Calculated properties

bixbyite In2O3 [Ia-3], Os on In's site, charge +1, spin 1, on the In site with 6 O at a mean 2.18 Å, about Ci symmetry, nucleus: In with 6 O at 2.12 to 2.29 Å, 3.35 Å from the atom with the most spin, mean of 2 alike by PBEsol on HSE06 geometries -> spin density integrated over the atom's Voronoi cell 0.013 electrons
β-Si₃N₄ [P6₃/m], O_N-Si_N complex, charge -1, spin 1/2, on the N site with 3 Si at a mean 1.74 Å and the N site with 3 Si at a mean 1.74 Å, about C1 symmetry, nucleus: Si with 3 Si at 2.17 to 2.19 Å, part of the defect, 2.54 Å from the atom with the most spin by r2SCAN on HSE06 geometries -> spin density integrated over the atom's Voronoi cell 0.100 electrons
monoclinic HfO₂, La_Hf-Zr_Hf complex, charge +1, spin 1, about C1 symmetry, nucleus: Hf with 7 O at 2.00 to 2.30 Å, 3.98 Å from the atom with the most spin by r2SCAN on HSE06 geometries -> spin density integrated over the atom's Voronoi cell -0.012 electrons
4H-SiC [P6₃mc], Tc_Si defect, 4H polytype, charge +1, spin 1, on the quasi-cubic site of Si, about C3v symmetry, nucleus: Si with 4 C at 1.88 to 1.90 Å, 3.15 Å from the atom with the most spin, mean of 9 alike by DD-PBE0 on HSE06 geometries -> spin density integrated over the atom's Voronoi cell 0.020 electrons
Si-I, N_Si-Se_Si complex, charge 0, spin 1/2, about C3v symmetry, nucleus: Si with 4 Si at 2.36 Å, 5.88 Å from the atom with the most spin, mean of 6 alike by HSE06 (remark: the cell is far too small for this state; sensitive to the k-mesh) -> spin density integrated over the atom's Voronoi cell 0.007 electrons, local s-channel spin population (PAW-sphere projection) 0.002 electrons, spin-up minus spin-down p occupation in the atom's PAW sphere 0.001 electrons
hexagonal La2O3 [P-3m1], Co on La's site, charge +1, spin 5/2, about C3v symmetry, nucleus: La with 7 O at 2.32 to 2.72 Å, 3.35 Å from the atom with the most spin, mean of 3 alike by PBEsol on HSE06 geometries -> spin density integrated over the atom's Voronoi cell 0.006 electrons
α-quartz SiO2 [P3221], interstitial Ir, charge +2, spin 1/2, about C1 symmetry, nucleus: Ir with 5 O at 2.01 to 2.47 Å, part of the defect and with the most spin by HSE06 -> spin density integrated over the atom's Voronoi cell 0.853 electrons, local s-channel spin population (PAW-sphere projection) 0.214 electrons, spin-up minus spin-down p occupation in the atom's PAW sphere 0.004 electrons, atomic d spin population ρ_d (PAW sphere) 0.747 electrons
HfZrO4 [Pc], W on Hf's site next to a vacancy of O, polar orthorhombic phase, Hf and Zr in alternate (001) planes, charge -1, spin 1/2, on the O site with 1 Hf and 2 Zr at a mean 2.11 Å, about C1 symmetry, nucleus: Zr with 6 O at 2.02 to 2.27 Å, 3.1 Å from the atom with the most spin by r2SCAN on HSE06 geometries (remark: this charge is never the stable one; the ground state is unsure) -> spin density integrated over the atom's Voronoi cell -0.001 electrons
zinc-blende BN, Fe_B defect, charge 0, spin 5/2, about Td symmetry, nucleus: Fe with 4 N at 1.81 Å, part of the defect and with the most spin by r2SCAN on HSE06 geometries -> spin density integrated over the atom's Voronoi cell 3.792 electrons
monoclinic ZrO₂, Mo_Zr defect, charge +1, spin 1/2, about C1 symmetry, nucleus: Zr with 7 O at 2.03 to 2.28 Å, 3.32 Å from the atom with the most spin by PBEsol on HSE06 geometries -> spin density integrated over the atom's Voronoi cell 0.002 electrons
cubic GaAs, Si_As-Si_As complex, charge -1, spin 1/2, about C2v symmetry, nucleus: Ga with 2 Si at 2.43 to 2.44 Å and 2 As at 2.46 Å, 2.43 Å from the atom with the most spin by HSE06 (remark: probably depends on the cell's size) -> spin density integrated over the atom's Voronoi cell 0.090 electrons, local s-channel spin population (PAW-sphere projection) -0.006 electrons, spin-up minus spin-down p occupation in the atom's PAW sphere 0.089 electrons, atomic d spin population ρ_d (PAW sphere) 0.014 electrons
w-AlN, Ti_Al-Zr_Al complex, charge 0, spin 1, about Cs symmetry, nucleus: Zr with 5 N at 2.03 to 2.70 Å, part of the defect, 2.81 Å from the atom with the most spin by HSE06 (remark: the ground state is unsure) -> spin density integrated over the atom's Voronoi cell 0.396 electrons, local s-channel spin population (PAW-sphere projection) 0.022 electrons, spin-up minus spin-down p occupation in the atom's PAW sphere 0.002 electrons, atomic d spin population ρ_d (PAW sphere) 0.240 electrons, f-orbital spin population in the atom's PAW sphere 0.002 electrons
beta-Ga2O3 [C2/m], Fe on Ga's site next to Mg on Ga's site, charge +1, spin 3/2, on the Ga site with 6 O at a mean 2.00 Å and the Ga site with 6 O at a mean 2.00 Å, about C1 symmetry, nucleus: Mg with 6 O at 1.97 to 2.20 Å, part of the defect, 3.08 Å from the atom with the most spin by r2SCAN on HSE06 geometries (remark: the ground state is unsure) -> spin density integrated over the atom's Voronoi cell 0.005 electrons
corundum (Al₂O₃), F_O-N_O complex, charge +1, spin 1/2, about C1 symmetry, nucleus: F with 3 Al at 1.89 to 2.16 Å, part of the defect, 2.66 Å from the atom with the most spin by HSE06 -> spin density integrated over the atom's Voronoi cell -0.001 electrons
wurtzite GaN, Mn_Ga-Zn_Ga complex, charge +1, spin 1, about Cs symmetry, nucleus: Mn with 4 N at 1.75 to 1.83 Å, part of the defect and with the most spin by PBEsol on HSE06 geometries -> spin density integrated over the atom's Voronoi cell 1.763 electrons
HfSiO4 [I41/amd], B on Si's site next to N on O's site, charge +3, spin 1/2, about C1 symmetry, nucleus: Hf with 8 O at 2.06 to 2.59 Å, 3.37 Å from the atom with the most spin by HSE06 -> spin density integrated over the atom's Voronoi cell 0.012 electrons, spin-up minus spin-down p occupation in the atom's PAW sphere 0.001 electrons, atomic d spin population ρ_d (PAW sphere) 0.008 electrons
cubic Y2O3 [Ia-3], Ni on Y's site, charge -1, spin 1, on the Y site with 6 O at a mean 2.28 Å, about S6 symmetry, nucleus: Y with 6 O at 2.22 to 2.36 Å, 3.97 Å from the atom with the most spin, mean of 6 alike by PBEsol on HSE06 geometries -> spin density integrated over the atom's Voronoi cell 0.003 electrons
ZB InP, V_P-Hᵢ complex, charge +1, spin 1/2, about Cs symmetry, nucleus: P with 4 In at 2.54 to 2.56 Å, 2.56 Å from the atom with the most spin, mean of 2 alike by r2SCAN on HSE06 geometries (remark: this charge is never the stable one) -> spin density integrated over the atom's Voronoi cell 0.077 electrons
rock-salt MgO, F_O-N_O complex, charge +1, spin 1/2, about C2 symmetry, nucleus: F with 6 Mg at 2.17 to 2.25 Å, part of the defect, 2.98 Å from the atom with the most spin by PBEsol on HSE06 geometries -> spin density integrated over the atom's Voronoi cell -0.002 electrons